clean Si(100)-p(2×2) with buckled dimers, surface Si atom (bonded to 3 Si, and to C of the adsorbate; 0.4 Å below the adsorbate-free surface's top heavy atom) beside intact adsorbed Pt(MeCp)Me3, coverage 0.85 × 10¹⁴ cm⁻² by PBEsol ΔSCF on r²SCAN+rVV10 geometries (remark: its lab check passed, but had no case like this; partly dissociated, with a bond stretched by over 18%; at best metastable, as a reacted form is lower) => core-level Si 2p3/2 binding energy (from the vacuum level of the adsorbate-free surface, calibrated to one measured line) 104.43 eV, core-level Si 2p3/2 binding-energy shift (relative to the substrate's own line) 0.09 eV
am-SiO2 with a surface OH concentration of 4.1 per nm², surface Si atom (bonded to 4 O, and to N of the adsorbate; 1.4 Å below the adsorbate-free surface's top heavy atom) beside intact adsorbed Zr(NMe2)4, coverage 0.69 × 10¹⁴ cm⁻² by r²SCAN ΔSCF on r²SCAN+rVV10 geometries (remark: its lab check passed, but had no case like this; one small patch, and a learned potential made the glass; the surface is metastable, as it has a lower form; at best metastable, as a reacted form is lower) => core-level Si 2p3/2 binding energy (from the vacuum level of the adsorbate-free surface, calibrated to one measured line) 108.21 eV, core-level Si 2p3/2 binding-energy shift (relative to the substrate's own line) -0.65 eV, initial-state part of the Si 2p3/2 shift (relative to the substrate's own line) -0.22 eV, final-state (screening) part of the Si 2p3/2 shift (relative to the substrate's own line) -0.43 eV